Computed values

## GeSi<sub>5</sub>C<sub>6</sub> [Cm, #8], Al at the Si position (Al<sub>Si</sub>) (site 4 of 5), with 6.67% aluminum
rVV10 results
density of states within about 0.4 eV of the Fermi level: 0.074 states/eV per atom

## Au [Im-3m], Co substituting for Au, 6.25% Co
DFT (r2SCAN) results
remark: doubtful
density of states within about 0.4 eV of the Fermi level: 0.304 states/eV per atom
spin polarisation near the Fermi level: -6.64 %
net spin moment of the cell: 2.148 μB

## TiMnAl<sub>2</sub> [P4/mmm, #123], neutral missing Ti atom (V<sub>Ti</sub>), simulation box of 32 atoms
DFT (r2SCAN) results
density of states within about 0.4 eV of the Fermi level: 0.558 states/eV per atom
spin polarisation near the Fermi level: -19.35 %
largest spin moment on one atom: 3.306 μB

## Pd<sub>4</sub>Au<sub>3</sub>Al [I4/mmm, #139], neutral missing Pd atom (V<sub>Pd</sub>), simulation box of 32 atoms
hybrid DFT (HSE06) results
density of states within about 0.4 eV of the Fermi level: 0.206 states/eV per atom

## HfAgGe<sub>2</sub> [P4/nmm, #129], Sn at the Ge position (Sn<sub>Ge</sub>) (next to 4 Ge and 4 Hf), 1 in every 16 substituted
hybrid DFT (HSE06) results
density of states within about 0.4 eV of the Fermi level: 0.333 states/eV per atom

## TaNbMnB4 [Imm2]
DFT-PBEsol results
density of states within about 0.4 eV of the Fermi level: 0.331 states/eV per atom
spin polarisation near the Fermi level: 0.36 %
largest spin moment on one atom: 1.999 μB

## MoBiO<sub>4</sub> [Pnc2, #30], neutral Bi-on-Mo antisite (Bi<sub>Mo</sub>), simulation box of 24 atoms
hybrid DFT (HSE06) results
density of states within about 0.4 eV of the Fermi level: 0.097 states/eV per atom
spin polarisation near the Fermi level: 88.37 %
net spin moment of the cell: 1 μB
largest spin moment on one atom: 0.259 μB

## YSi<sub>2</sub> [P6/mmm, #191]
DFT-PBEsol results
density of states within about 0.4 eV of the Fermi level: 0.521 states/eV per atom

## TiRuCoGe [F-43m, #216]
BEEF-vdW results
density of states within about 0.4 eV of the Fermi level: 0.552 states/eV per atom
spin polarisation near the Fermi level: 62.12 %
largest spin moment on one atom: 0.864 μB

## Nb<sub>4</sub>Mo<sub>5</sub> [P-3m1, #164], neutral missing Mo atom (V<sub>Mo</sub>) (next to 1 Mo and 7 Nb), simulation box of 36 atoms
DFT (r2SCAN) results
density of states within about 0.4 eV of the Fermi level: 0.610 states/eV per atom

## HfIn<sub>2</sub> [P4/mmm, #123]
r²SCAN+D3(BJ) results
density of states within about 0.4 eV of the Fermi level: 0.642 states/eV per atom

## Sc<sub>4</sub>P<sub>3</sub>Te [P6<sub>3</sub>/mmc, #194]
r²SCAN+SOC results
density of states within about 0.4 eV of the Fermi level: 0.269 states/eV per atom

## ScGe<sub>2</sub> [C2/c, #15], Al at the Ge position (Al<sub>Ge</sub>) (site 2 of 3), 1 in every 32 substituted
r²SCAN+SOC results
density of states within about 0.4 eV of the Fermi level: 0.389 states/eV per atom

## Co<sub>3</sub>Ni<sub>2</sub>Si<sub>10</sub> [I4/mmm, #139], Zn at the Si position (Zn<sub>Si</sub>) (site 1 of 3), with 5% zinc
SOGGA results
density of states within about 0.4 eV of the Fermi level: 0.276 states/eV per atom

## Mg<sub>14</sub>ZnSi [P-6m2, #187], neutral missing Mg atom (V<sub>Mg</sub>) (next to 10 Mg, 1 Si and 1 Zn), simulation box of 32 atoms
DFT (r2SCAN) results
density of states within about 0.4 eV of the Fermi level: 0.374 states/eV per atom

## Ta<sub>2</sub>Pt<sub>3</sub>S<sub>2</sub>Se<sub>8</sub> [P-1, #2], Sb at the Ta position (Sb<sub>Ta</sub>), 1 in every 4 substituted
optB88-vdW results
density of states within about 0.4 eV of the Fermi level: 0.229 states/eV per atom

## LaTi2AlO6 [Pmc21], neutral O vacancy (site 3 of 4), 40-atom cell
BEEF-vdW results
density of states within about 0.4 eV of the Fermi level: 0.504 states/eV per atom

## La<sub>2</sub>Pd<sub>3</sub>RuGe<sub>4</sub> [P-4m2, #115], neutral Ru-on-Pd antisite (Ru<sub>Pd</sub>) (5-fold site), simulation box of 30 atoms
hybrid DFT (HSE06) results
density of states within about 0.4 eV of the Fermi level: 0.381 states/eV per atom

## RuCu<sub>2</sub>O<sub>5</sub> [C2/m, #12]
OFR2 results
density of states within about 0.4 eV of the Fermi level: 0.567 states/eV per atom

## Hf<sub>2</sub>PdSi<sub>2</sub> [C2/m, #12]
hybrid DFT (HSE06) results
density of states within about 0.4 eV of the Fermi level: 0.309 states/eV per atom

## tetragonal Sr<sub>2</sub>CoOsO<sub>6</sub>, neutral Co-on-Os antisite (Co<sub>Os</sub>), simulation box of 40 atoms
DFT (r2SCAN) results
density of states within about 0.4 eV of the Fermi level: 0.459 states/eV per atom
spin polarisation near the Fermi level: -1.79 %
net spin moment of the cell: 20.99 μB
largest spin moment on one atom: 2.886 μB

## ordered Zr<sub>0.25</sub>Ti<sub>0.75</sub>Zn<sub>2</sub> [P3m1, #156], neutral missing Zn atom (V<sub>Zn</sub>) (site 1 of 4), simulation box of 36 atoms
SOGGA11 results
density of states within about 0.4 eV of the Fermi level: 0.776 states/eV per atom
spin polarisation near the Fermi level: -1.74 %
net spin moment of the cell: 14.09 μB
largest spin moment on one atom: 0.985 μB

## VPd<sub>5</sub>As [P4/mmm, #123], Sn at the As position (Sn<sub>As</sub>), 1 in every 4 substituted
hybrid DFT (HSE06) results
density of states within about 0.4 eV of the Fermi level: 0.223 states/eV per atom
spin polarisation near the Fermi level: 31.45 %
net spin moment of the cell: 8.056 μB
largest spin moment on one atom: 1.996 μB

## ZrPt<sub>6</sub>Ag [P4/mmm, #123], neutral missing Pt atom (V<sub>Pt</sub>) (next to 2 Ag, 8 Pt and 2 Zr), simulation box of 32 atoms
BEEF-vdW results
density of states within about 0.4 eV of the Fermi level: 0.799 states/eV per atom